Simulation summary

* GdCN2F (Cmcm), on the lattice of LaCN2F: MS1 largest spin moment on one atom 6.828 μB
* cubic NaTaO3: HSE calculated smallest direct gap 4.483 eV, shear modulus (Hill average) 124.7 GPa, Young's modulus (Hill average) 314.4 GPa, elastic constant C11 495.3 GPa, elastic constant C12 80.80 GPa, elastic constant C44 87.65 GPa [experiment: NaTaO3 (orthorhombic, Pnma): band gap 4.1 eV (direct)]
* Pb2FeTaO6 (P4/mmm), -1.2% biaxial strain in the (110) plane: HSE (remark: not the ground state) net magnetic moment 0.50 μB per atom
* Co4PdPt3 (P-6m2, No. 187): MACE-MPA-0 (machine-learned potential) bulk modulus 211 GPa
* La2Ag2AlInGa4 (Pmm2, No. 25): r²SCAN formation energy -0.52 eV per atom
* PuGe (Pnma, No. 62), under biaxial strain of +1.5% in the (100) plane: PET-OMat-S (machine-learned potential) (remark: doubtful: it relaxed to a cell whose proportions differ from the given one's by over 8%) volume 23.5 Å³ per atom
* MgTi2N (C2/m): r²SCAN mean distance from the Ti site to its 3 nearest neighbours 2.079 Å
* Ru2HfVN4 (R3m, No. 160): GGA-PBEsol net magnetic moment 0.12 μB per atom
* VTe2 (P-3m1, No. 164): v2-sregTM net magnetic moment 0.40 μB per atom
* InGeS3 (P-31m, No. 162): PET-OMAD-S+D3(BJ) (machine-learned potential) shear modulus (Hill average) 26.51 GPa, Young's modulus (Hill average) 66.21 GPa, elastic constant C11 136.9 GPa, elastic constant C12 36.21 GPa, elastic constant C13 10.89 GPa, elastic constant C33 54.46 GPa
* C11b U2Mo: PBEsol+D3(BJ)-ATM+SOC formation energy 0.07 eV per atom
* Ti2TaC (P63/mmc, No. 194), at 5 GPa: MGGAC density of states within about 0.2 eV of the Fermi level 0.790 states/eV per atom